Simulation summary

Q: What does LDA give for ZnTiTeO6 (space group Cm)?
A: The density is 5.462 g/cm³, the mean distance to the nearest neighbour is 1.856 Å, the lattice constant a is 9.589 Å, the lattice constant b is 3.746 Å, the lattice constant c is 6.347 Å and the β of the conventional cell is 116.1 °.

Q: What does PBE give for HfZr2NbSi4 (space group Pmmm)?
A: The density is 6.731 g/cm³, the mean distance to the nearest neighbour is 2.685 Å, the lattice constant a is 3.826 Å, the lattice constant b is 4.791 Å, the lattice constant c is 7.621 Å and the mean distance from the Hf site to its 4 nearest neighbours is 2.678 Å.

Q: What does PBE give for NaAuBr3 (space group C2/m)?
A: The density is 4.730 g/cm³, the mean distance to the nearest neighbour is 2.586 Å, the lattice constant a is 12.07 Å, the lattice constant b is 7.771 Å, the lattice constant c is 7.479 Å and the β of the conventional cell is 113.0 °.

Q: What does PBEsol give for rock-salt ScN (space group Fm-3m) (uniaxially strained by -2.4% along [110])?
A: The density is 4.468 g/cm³, the mean distance to the nearest neighbour is 2.211 Å, the shortest distance from N to its first shell of neighbours is 2.211 Å, the longest distance from N to its first shell of neighbours is 2.242 Å and the mean transverse strain is 0.463 %.
In experiments on unstrained ScN (NaCl type, Fm-3m), the density is 4.34 g/cm³ (298 K).

Q: What does PBE give for B2 TiFe?
A: The density is 6.709 g/cm³, the mean distance to the nearest neighbour is 2.555 Å, the lattice constant a is 2.950 Å and the mean distance from the Fe site to its 8 nearest neighbours is 2.555 Å.
In experiments on it, the density is 6.5 g/cm³ (CsCl type) and a = 2.978 Å (B2 (CsCl type), composition approximately 50 at.% Fe).

Q: What does PBEsol give for PtNi3Si4 (space group Pm)?
A: The density is 7.953 g/cm³, the mean distance to the nearest neighbour is 2.301 Å, the lattice constant a is 5.249 Å, the lattice constant b is 3.386 Å, the lattice constant c is 5.680 Å and the β of the conventional cell is 90.25 °.

Task: estimate the PBEsol result for Pd3Ru3GeSi2 (space group P-6).
Answer: density 9.874 g/cm³, mean distance to the nearest neighbour 2.437 Å, lattice constant a 6.329 Å, lattice constant c 3.642 Å and mean distance from the Ru site to its 4 nearest neighbours 2.415 Å

Q: What does PBEsol give for Ca5OS4 (space group I4/mmm)?
A: The density is 2.742 g/cm³, the mean distance to the nearest neighbour is 2.619 Å, the lattice constant a is 3.915 Å, the lattice constant c is 27.23 Å and the mean distance from the Ca site to its first shell of neighbours is 2.728 Å.

Q: What does PBEsol give for YGaN2 (space group R-3m)?
A: The density is 6.565 g/cm³, the mean distance to the nearest neighbour is 2.248 Å, the lattice constant a is 3.277 Å, the lattice constant c is 15.23 Å and the mean distance from the Y site to its 6 nearest neighbours is 2.343 Å.

Task: estimate the r²SCAN result for ordered Sn0.3125Si0.6875 (space group Pm).
Answer: density 3.871 g/cm³, mean distance to the nearest neighbour 2.438 Å, lattice constant a 7.090 Å, lattice constant b 4.059 Å, lattice constant c 13.46 Å and β of the conventional cell 90.58 °

Q: What does LDA give for Cd2Zn3SeTe4 (space group Imm2)?
A: The density is 5.937 g/cm³, the mean distance to the nearest neighbour is 2.612 Å, the lattice constant a is 4.298 Å, the lattice constant b is 4.315 Å, the lattice constant c is 30.47 Å and the mean distance from the Cd site to its 4 nearest neighbours is 2.721 Å.

Task: estimate the PBEsol result for SrCaRh3O8 (space group R3m).
Answer: density 5.535 g/cm³, mean distance to the nearest neighbour 2.041 Å, lattice constant a 6.180 Å, lattice constant c 15.36 Å and mean distance from the Rh site to its 6 nearest neighbours 1.992 Å

Task: estimate the PBEsol result for Ru3Ga (space group I4/mmm).
Answer: density 11.46 g/cm³, mean distance to the nearest neighbour 2.621 Å, lattice constant a 3.706 Å, lattice constant c 7.865 Å and mean distance from the Ru site to its 12 nearest neighbours 2.675 Å

Q: What does PBE give for ZrRuN2 (space group R-3m)?
A: The density is 8.551 g/cm³, the mean distance to the nearest neighbour is 2.200 Å, the lattice constant a is 3.318 Å, the lattice constant c is 13.46 Å and the mean distance from the Ru site to its 6 nearest neighbours is 2.178 Å.

Task: estimate the PBE result for Ge3N4 (space group P31c).
Answer: density 5.072 g/cm³, mean distance to the nearest neighbour 1.852 Å, lattice constant a 8.304 Å, lattice constant c 6.006 Å and mean distance from the Ge site to its 4 nearest neighbours 1.859 Å
Experiment gives it a density of 5.25 g/cm³ (α) and a = 8.196, c = 5.93 Å (α).

Q: What does PBE give for Ni?
A: The density is 8.957 g/cm³, the mean distance to the nearest neighbour is 2.487 Å, the lattice constant a is 3.518 Å and the mean distance from the Ni site to its 12 nearest neighbours is 2.487 Å.
Experimentally, it has a density of 8.9 g/cm³ (cubic, 293 K) and a = 3.524 Å (fcc).

Task: estimate the r2SCAN+rVV10 result for Pb2BiTaO6 (space group Pmm2).
Answer: density 9.077 g/cm³, mean distance to the nearest neighbour 2.078 Å, lattice constant a 3.913 Å, lattice constant b 7.922 Å, lattice constant c 5.313 Å and mean distance from the Pb site to its 6 nearest neighbours 2.609 Å

Q: What does PBE give for ordered Ga0.25Sc0.75N (space group Cm)?
A: The density is 4.111 g/cm³, the mean distance to the nearest neighbour is 2.058 Å, the lattice constant a is 11.22 Å, the lattice constant b is 3.578 Å, the lattice constant c is 6.361 Å and the β of the conventional cell is 124.5 °.

Q: What does PBEsol give for rock-salt CdTe?
A: The density is 7.352 g/cm³, the mean distance to the nearest neighbour is 3.004 Å, the lattice constant a is 6.008 Å and the mean distance from the Cd site to its 6 nearest neighbours is 3.004 Å.
Measurements on CdTe (sphalerite, F-43m) find a density of 5867 kg/m³.

Task: estimate the PBE result for Hf3Mo3C4Si2 (space group P-3m1).
Answer: density 9.761 g/cm³, mean distance to the nearest neighbour 2.273 Å, lattice constant a 3.197 Å, lattice constant c 17.83 Å and mean distance from the Hf site to its first shell of neighbours 2.261 Å

Task: estimate the PBE+D3(BJ) result for CdSnO2 (space group P4mm) (at 4.5 GPa).
Answer: density 7.176 g/cm³ and change in volume -10.90 %

Task: estimate the PBE result for α-quartz GeO2 (space group P3221).
Answer: density 4.031 g/cm³, lattice constant a 5.089 Å, lattice constant c 5.766 Å and shortest distance from Ge to another atom 1.766 Å
When it is measured, the density is 4.2797 g/cm³ (α-quartz type, 299 K, X-ray density) and a = 4.985, c = 5.648 Å (trigonal).

Q: What does r²SCAN give for CuInSe2 (space group P-4m2)?
A: The density is 5.677 g/cm³, the mean distance to the nearest neighbour is 2.474 Å, the lattice constant a is 4.126 Å, the lattice constant c is 5.777 Å and the shortest distance from Cu to another atom is 2.425 Å.
As measured, CuInSe2 (chalcopyrite, I-42d) has a density of 5.77 g/cm³.

Task: estimate the PBE result for BaSb2 (space group C2/m).
Answer: density 5.682 g/cm³, mean distance to the nearest neighbour 3.232 Å, lattice constant a 8.932 Å, lattice constant b 5.145 Å, lattice constant c 4.844 Å and β of the conventional cell 90.24 °

Task: estimate the PBEsol result for Sr2ZrHfO6 (space group P4/mbm).
Answer: density 6.610 g/cm³, mean distance to the nearest neighbour 2.175 Å, lattice constant a 5.725 Å and lattice constant c 8.292 Å

Q: What does r2SCAN+D3(BJ) give for Sn3NbS5Se3 (space group P3m1)?
A: The density is 5.131 g/cm³, the mean distance to the nearest neighbour is 2.618 Å, the lattice constant a is 3.571 Å, the lattice constant c is 24.80 Å and the mean distance from the Sn site to its 6 nearest neighbours is 2.639 Å.

Q: What does rev-vdW-DF2 give for VMoSeTe3 (space group P3m1)?
A: The density is 7.038 g/cm³, the mean distance to the nearest neighbour is 2.654 Å, the lattice constant a is 3.490 Å, the lattice constant c is 13.62 Å and the mean distance from the V site to its 6 nearest neighbours is 2.685 Å.

Q: What does PBE give for Li2SnF6 (space group P-31m)?
A: The density is 4.031 g/cm³, the mean distance to the nearest neighbour is 2.021 Å, the lattice constant a is 5.033 Å, the lattice constant c is 4.629 Å and the mean distance from the Sn site to its 6 nearest neighbours is 2.013 Å.
Experiment gives Li2SnF6 (P-31m) a = 4.95, c = 4.56 Å (α, Li2ZrF6 type, low-temperature phase).

Task: estimate the PBEsol result for PtSiC (space group F-43m).
Answer: density 9.807 g/cm³, mean distance to the nearest neighbour 2.347 Å, lattice constant a 5.421 Å and mean distance from the Pt site to its 8 nearest neighbours 2.347 Å

Task: estimate the PBEsol result for InGaAlAs3 (space group P3m1).
Answer: density 4.918 g/cm³, mean distance to the nearest neighbour 2.479 Å, lattice constant a 4.110 Å, lattice constant c 10.07 Å and mean distance from the As site to its 4 nearest neighbours 2.519 Å

Task: estimate the PBEsol result for Ca2SnTiO6 (space group P4/mmm).
Answer: density 4.662 g/cm³, mean distance to the nearest neighbour 2.092 Å, lattice constant a 3.944 Å, lattice constant c 7.849 Å and mean distance from the Ca site to its 12 nearest neighbours 2.785 Å

Q: What does r²SCAN give for H3Cu2O3Cl (space group R-3m) (+0.8% (10-10) biaxial strain) (remark: doubtful: the cell's symmetry or starting geometry may have kept it from a lower structure)?
A: The density is 3.730 g/cm³, the shortest distance from Cu to its first shell of neighbours is 1.959 Å, the longest distance from Cu to its first shell of neighbours is 2.121 Å and the strain normal to the (10-10) plane is -0.953 %.
Experimentally, unstrained H3Cu2O3Cl (paratacamite, R-3m) has a density of 3.75 g/cm³ (calculated from X-ray cell).